Relaxed structures from a DFT study of IrF6 adsorbed on Al/Ir-terminated IrAl(110) precovered with 15.6 Ir per nm²

They can include metastable forms and reference structures, such as a clean host or a free molecule. Learned potentials proposed many of the starting structures, and made any amorphous part.

A slab (Al32F6Ir49, net moment 1.4 μB), relaxed in rev-vdW-DF2 with the first 32 atoms held:
87
Lattice="10.4141 0 0 -3.4714 9.8185 0 0 0 27.5" pbc="T T F"
Ir 0.868 1.227 6
Al 3.471 1.227 6
Ir 6.075 1.227 6
Al 8.678 1.227 6
Al 0 3.682 6
Ir 2.603 3.682 6
Al 5.207 3.682 6
Ir 7.81 3.682 6
Ir -0.868 6.136 6
Al 1.736 6.136 6
Ir 4.339 6.136 6
Al 6.943 6.136 6
Al -1.736 8.591 6
Ir 0.868 8.591 6
Al 3.471 8.591 6
Ir 6.075 8.591 6
Al 0 0 8.126
Ir 2.603 0 8.126
Al 5.207 0 8.126
Ir 7.81 0 8.126
Ir -0.868 2.455 8.126
Al 1.736 2.455 8.126
Ir 4.339 2.455 8.126
Al 6.943 2.455 8.126
Al -1.736 4.909 8.126
Ir 0.868 4.909 8.126
Al 3.471 4.909 8.126
Ir 6.075 4.909 8.126
Ir -2.603 7.364 8.126
Al 0 7.364 8.126
Ir 2.603 7.364 8.126
Al 5.207 7.364 8.126
Ir 0.862 1.222 10.196
Al 3.491 1.25 10.244
Ir 6.066 1.223 10.203
Al 8.691 1.25 10.236
Al 0.018 3.679 10.237
Ir 2.627 3.682 10.23
Ir 7.827 3.696 10.246
Al 6.946 6.143 10.236
Al -1.757 8.566 10.239
Ir 6.05 8.587 10.239
Al 5.201 3.68 10.25
Ir -0.863 6.136 10.266
Al 1.765 6.137 10.265
Ir 4.338 6.137 10.255
Al 3.439 8.549 10.268
Ir 0.858 8.579 10.26
Ir 2.511 0.065 12.24
Ir 7.698 0.076 12.251
Ir -0.753 2.452 12.338
Ir 0.931 4.873 12.271
Ir 6.065 4.924 12.264
Ir 7.763 7.336 12.344
Al 1.868 2.517 12.408
Ir 4.456 2.476 12.372
Al 7.066 2.527 12.398
Al 1.644 9.745 12.415
Al 6.836 9.778 12.362
Al -1.679 4.908 12.512
Ir 2.581 7.238 12.465
Al -0.012 7.356 12.477
Al 5.163 7.383 12.457
Al 3.497 4.816 12.946
Ir 0.986 1.1 14.27
Ir 6.17 1.2 14.312
Ir 3.584 0.811 14.532
Ir 8.81 0.92 14.532
Ir 6.747 3.825 14.548
Ir 6.59 8.402 14.499
Ir -1.226 8.454 14.475
Ir 3.995 8.539 14.51
Ir 1.659 3.765 14.591
Ir 0.218 5.93 14.59
Ir 5.353 6.019 14.569
Ir 1.38 8.379 14.567
Ir -1.122 3.614 14.653
Ir 8.052 6.061 14.683
Ir 4.297 3.229 14.927
Ir 2.791 6.232 14.975
F 1.552 3.282 16.702
F 4.325 3.533 17.033
F 2.747 5.88 17.057
Ir 2.728 4.143 18.075
F 2.732 2.499 18.989
F 1.19 4.74 18.976
F 3.889 4.949 19.316

A slab (Al32F6Ir49, net moment 1.4 μB), relaxed in rev-vdW-DF2 with the first 32 atoms held:
87
Lattice="10.4141 0 0 -3.4714 9.8185 0 0 0 27.5" pbc="T T F"
Ir 0.868 1.227 6
Al 3.471 1.227 6
Ir 6.075 1.227 6
Al 8.678 1.227 6
Al 0 3.682 6
Ir 2.603 3.682 6
Al 5.207 3.682 6
Ir 7.81 3.682 6
Ir -0.868 6.136 6
Al 1.736 6.136 6
Ir 4.339 6.136 6
Al 6.943 6.136 6
Al -1.736 8.591 6
Ir 0.868 8.591 6
Al 3.471 8.591 6
Ir 6.075 8.591 6
Al 0 0 8.126
Ir 2.603 0 8.126
Al 5.207 0 8.126
Ir 7.81 0 8.126
Ir -0.868 2.455 8.126
Al 1.736 2.455 8.126
Ir 4.339 2.455 8.126
Al 6.943 2.455 8.126
Al -1.736 4.909 8.126
Ir 0.868 4.909 8.126
Al 3.471 4.909 8.126
Ir 6.075 4.909 8.126
Ir -2.603 7.364 8.126
Al 0 7.364 8.126
Ir 2.603 7.364 8.126
Al 5.207 7.364 8.126
Ir 0.861 1.227 10.215
Ir 6.076 1.234 10.22
Al 1.751 6.139 10.241
Al -1.765 8.562 10.2
Ir 0.839 8.588 10.225
Al 3.455 8.582 10.199
Ir 6.046 8.588 10.23
Al 3.482 1.244 10.271
Al 8.689 1.249 10.285
Al 0.024 3.672 10.251
Ir 2.635 3.685 10.263
Al 5.243 3.682 10.261
Ir 7.838 3.679 10.269
Ir -0.861 6.131 10.254
Ir 4.354 6.138 10.26
Al 6.953 6.121 10.251
Ir -1.041 9.794 12.248
Ir 7.668 0.006 12.292
Ir 0.905 4.917 12.292
Ir 2.576 7.412 12.301
Ir 7.762 7.364 12.309
Ir -0.745 2.491 12.394
Al 1.884 2.463 12.443
Ir 4.477 2.456 12.373
Al 3.56 4.907 12.449
Ir 6.138 4.874 12.361
Al 1.567 9.781 12.36
Al 6.761 9.781 12.377
Al -1.649 4.892 12.504
Al -0.02 7.367 12.458
Al 5.194 7.351 12.47
Al 7.115 2.51 12.557
Ir 0.965 0.974 14.298
Ir 6.143 0.977 14.302
Ir 3.565 0.856 14.487
Ir 2.612 5.907 14.53
Ir -1.252 8.398 14.507
Ir 1.336 8.355 14.49
Ir 3.96 8.365 14.499
Ir 6.549 8.352 14.492
Ir 8.741 0.884 14.599
Ir 1.282 3.639 14.56
Ir 3.84 3.578 14.646
Ir 5.172 5.93 14.596
Ir 7.823 5.916 14.563
Ir -0.014 5.955 14.557
Ir 9.091 3.557 14.741
Ir 6.477 3.664 14.739
F 8.815 0.992 16.718
F 6.487 2.807 16.721
F -1.3 3.842 16.904
Ir 8.084 2.455 17.899
F 7.066 1.136 18.774
F 9.594 2.151 18.98
F 7.44 3.825 19.013

A slab (Al32F6Ir49, net moment 1.4 μB), relaxed in rev-vdW-DF2 with the first 32 atoms held:
87
Lattice="10.4141 0 0 -3.4714 9.8185 0 0 0 27.5" pbc="T T F"
Ir 0.868 1.227 6
Al 3.471 1.227 6
Ir 6.075 1.227 6
Al 8.678 1.227 6
Al 0 3.682 6
Ir 2.603 3.682 6
Al 5.207 3.682 6
Ir 7.81 3.682 6
Ir -0.868 6.136 6
Al 1.736 6.136 6
Ir 4.339 6.136 6
Al 6.943 6.136 6
Al -1.736 8.591 6
Ir 0.868 8.591 6
Al 3.471 8.591 6
Ir 6.075 8.591 6
Al 0 0 8.126
Ir 2.603 0 8.126
Al 5.207 0 8.126
Ir 7.81 0 8.126
Ir -0.868 2.455 8.126
Al 1.736 2.455 8.126
Ir 4.339 2.455 8.126
Al 6.943 2.455 8.126
Al -1.736 4.909 8.126
Ir 0.868 4.909 8.126
Al 3.471 4.909 8.126
Ir 6.075 4.909 8.126
Ir -2.603 7.364 8.126
Al 0 7.364 8.126
Ir 2.603 7.364 8.126
Al 5.207 7.364 8.126
Ir 0.86 1.226 10.202
Ir 6.063 1.227 10.213
Al 0.02 3.677 10.239
Ir 2.631 3.694 10.242
Ir 7.837 3.689 10.25
Al 1.762 6.148 10.245
Al 6.949 6.142 10.233
Al -1.761 8.567 10.22
Ir 0.848 8.586 10.248
Al 3.445 8.551 10.241
Ir 6.049 8.584 10.239
Al 8.695 1.242 10.261
Al 3.493 1.26 10.272
Al 5.212 3.682 10.263
Ir -0.859 6.137 10.257
Ir 4.34 6.136 10.254
Ir 2.474 0.022 12.243
Ir 7.677 0.016 12.248
Ir 0.917 4.91 12.262
Ir 6.086 4.946 12.273
Ir 7.774 7.345 12.324
Ir -0.735 2.462 12.367
Al 1.868 2.483 12.364
Ir 4.453 2.516 12.428
Al 7.061 2.475 12.365
Ir 2.581 7.277 12.401
Al 1.6 9.762 12.381
Al 6.799 9.753 12.384
Al -1.681 4.875 12.498
Al 5.173 7.33 12.54
Al -0.017 7.361 12.488
Al 3.555 4.888 12.78
Ir 1.002 1.073 14.273
Ir 6.204 1.053 14.293
Ir 3.606 0.846 14.522
Ir 8.843 0.89 14.523
Ir 1.535 3.708 14.505
Ir 6.71 3.656 14.501
Ir 6.591 8.329 14.509
Ir 1.394 8.381 14.54
Ir -1.221 8.456 14.497
Ir 3.984 8.526 14.533
Ir 0.177 5.903 14.597
Ir 8.015 6.016 14.61
Ir -1.157 3.607 14.715
Ir 5.388 5.852 14.678
Ir 2.781 6.167 14.831
Ir 4.015 3.418 14.928
F 5.429 6.139 16.842
F 4.198 3.58 17.027
F 2.635 5.899 16.965
Ir 4.15 5.27 18.103
F 5.61 4.643 19.108
F 4.082 6.888 19.059
F 2.898 4.443 19.238

A slab (Al32F6Ir49, net moment 1.4 μB), relaxed in rev-vdW-DF2 with the first 32 atoms held:
87
Lattice="10.4141 0 0 -3.4714 9.8185 0 0 0 27.5" pbc="T T F"
Ir 0.868 1.227 6
Al 3.471 1.227 6
Ir 6.075 1.227 6
Al 8.678 1.227 6
Al 0 3.682 6
Ir 2.603 3.682 6
Al 5.207 3.682 6
Ir 7.81 3.682 6
Ir -0.868 6.136 6
Al 1.736 6.136 6
Ir 4.339 6.136 6
Al 6.943 6.136 6
Al -1.736 8.591 6
Ir 0.868 8.591 6
Al 3.471 8.591 6
Ir 6.075 8.591 6
Al 0 0 8.126
Ir 2.603 0 8.126
Al 5.207 0 8.126
Ir 7.81 0 8.126
Ir -0.868 2.455 8.126
Al 1.736 2.455 8.126
Ir 4.339 2.455 8.126
Al 6.943 2.455 8.126
Al -1.736 4.909 8.126
Ir 0.868 4.909 8.126
Al 3.471 4.909 8.126
Ir 6.075 4.909 8.126
Ir -2.603 7.364 8.126
Al 0 7.364 8.126
Ir 2.603 7.364 8.126
Al 5.207 7.364 8.126
Ir 0.865 1.226 10.212
Ir 6.074 1.234 10.228
Al 6.96 6.134 10.23
Al -1.761 8.563 10.19
Ir 0.841 8.586 10.229
Al 3.452 8.581 10.208
Ir 6.043 8.589 10.227
Al 3.479 1.245 10.283
Al 8.692 1.245 10.271
Al 0.035 3.672 10.263
Ir 2.636 3.678 10.275
Al 5.238 3.682 10.25
Ir 7.841 3.685 10.26
Ir -0.851 6.127 10.261
Al 1.748 6.123 10.259
Ir 4.348 6.139 10.252
Ir -1.046 9.788 12.24
Ir 7.68 0.021 12.314
Ir 6.123 4.932 12.298
Ir 2.571 7.406 12.308
Ir 7.769 7.37 12.298
Ir -0.761 2.47 12.364
Ir 4.485 2.478 12.389
Ir 0.924 4.864 12.365
Al 1.566 9.784 12.371
Al 6.764 9.779 12.368
Al 1.889 2.486 12.53
Al 7.107 2.491 12.48
Al -1.638 4.894 12.485
Al 3.561 4.909 12.461
Al -0.015 7.352 12.463
Al 5.186 7.37 12.455
Ir 0.955 0.948 14.284
Ir 6.163 0.98 14.325
Ir 3.569 0.85 14.464
Ir 2.575 5.872 14.536
Ir 7.772 5.897 14.531
Ir 1.327 8.347 14.492
Ir 3.944 8.345 14.504
Ir 6.54 8.322 14.479
Ir -1.251 8.393 14.5
Ir 8.753 0.829 14.646
Ir 6.427 3.63 14.584
Ir -0.068 5.95 14.571
Ir 5.14 5.918 14.559
Ir 9.002 3.536 14.688
Ir 1.225 3.643 14.721
Ir 3.822 3.558 14.681
F 9.135 0.986 16.729
F 1.124 2.668 16.655
F 8.933 3.858 16.859
Ir -0.48 2.454 17.865
F 0.493 1.112 18.759
F 0.25 3.827 18.92
F 8.431 2.246 18.976
